First-principles data

| compound | case | theory | remark | solute segregation energy to the free W fracture surface relative to a substitutional site in bulk W (negative if bound) [eV] |
|---|---|---|---|---|
| S at the coincidence interface of W(001) with TiN(001) | one solute atom per 0.80 nm², matched at 8:9 surface cells, rotated by 45°, TiN strained by -0.2% and -0.2% | r2SCAN | not checked against measurements; an idealized interface, with no sites tried inside the TiN | -6.80 |